Simulation summary

crystal  space group  theory  V_zz(Ni) [×10²¹ V/m²]  quadrupole asymmetry parameter for nickel  modulus of the nickel nuclear quadrupole coupling e²Qq/h [MHz]  highest-frequency Ni NQR line [MHz]  V_zz(Pd) [×10²¹ V/m²]  quadrupole asymmetry parameter for palladium
intermetallic NiRh6Pd  #12  DFT-r2SCAN  -0.89  0.09  3.47  1.74  -0.47  0.69